First-principles data

| compound | space group | case | functional | result |
|---|---|---|---|---|
| TaMo3S5Te3 | Pm, #6 | - | MS2 | calculated bandgap energy 0.0 eV |
| VMo3P4 | Pmm2, #25 | uniaxially strained by +2% along [001] | PBE | length of lattice vector a 3.203 Å; lattice parameter b 6.341 Å; c-axis length 5.688 Å; crystal density 6.650 g/cc; average distance from each atom to its closest neighbor 2.439 Å; minimum distance from P to its nearest neighbors 2.423 Å |
| HgSiNP | P3m1 | - | optB88-vdW | cell volume per atom 18 Å3/atom |
| gamma-TiAl | - | pressure: 3 GPa | PBEsol | volumetric strain -2.339 % |